First-principles data

At the WC level, the aluminum tantalum oxide AlTaO₄ (space group No. 12) shows a calculated energy band gap of 4.07 eV.
According to DFT-PBEsol, the (11-20) surface of CuPt-ordered In2PAs (space group R3m) (8.4 Å film) has a surface energy γ of 0.59 J/m2.
According to DFT-PBE, the ordered In₀.₈Al₀.₂As (010) surface (space group No. 8) (4.3 Å thick film) has a calculated energy band gap of 1.63 eV.
At the DFT (LDA) level, the InBP₂ (112̄0) surface (space group No. 156) (5.4 Å thick film) shows a density of states within about 0.2 eV of the Fermi energy of 0.385 states/eV per atom.
According to PBE+D3(BJ), Hf3TiSSe7 (space group Cm) has an average volume per atom of 23.0 Å³/atom.
According to DFT-PBEsol, the Cu_Mg defect in magnesium tin antimonide MgSnSb₂ (space group No. 160) (with 14.3% copper) has a density of states within about 0.4 eV of the Fermi energy of 0.274 states/eV per atom.
At the DFT-PBEsol level, the (010) surface of W2GeSi3 (space group Amm2) (11.5 Å film) shows a work function of 4.45 eV.
According to HSEsol, the Al₄P₂AsSb (112̄0) surface (space group No. 160) (10.0 Å thick film) has an E_vac − E_CBM of 4.51 eV.